Computed values

DFT (PBE) predicts that an indium monotelluride(100) slab [Fm3̄m] has a surface energy σ of 0.18 J m⁻².